* Sr₃CuFe₂O₆ (P4/mmm, No. 123), +1.5% strain applied along the [100] axis: MACE-MPA-0 (machine-learned potential) energy relative to the unstrained cell 1.362 meV/atom, uniaxial stress, positive in tension 2.025 GPa